First-principles data

formula  symmetry  functional  net magnetic moment μ [μB per atom]
Cu₂BaGeSe₄  #154  HSEsol  0.00
RhMoNb₂  #131  PBE  0.00